Calculated properties

The recoil ejection of F from the surface of Si(111), with one Cl on each top Si atom, then modified (Cl replaced by F: 0.9 per nm²) (kick along the outward normal to the F atom, which has 1 F-Si bond to the surface and lies 0.46 Å below the highest atom, 1.15 nm² cell at 0 K, one trajectory after a recoil of 6.7 eV) was studied in r2SCAN molecular dynamics, where its largest force drawing F back toward the surface equals 4.23 eV/Å, its outward normal displacement of F at peak force equals 0.45 angstrom, its ejection angle from the surface normal as the F clears the surface equals 1 deg, its tangential kinetic energy of the fluorine atom as it breaks free of the surface equals 0.00 eV, its kinetic energy of the substrate when F clears the surface equals 0.25 eV and its Δr_max of the slab atoms as the ejected F comes clear equals 0.52 angstrom.